* Ta2Cu3Ni3 in P-6m2: MS-B86bl computed Eg 0.00 eV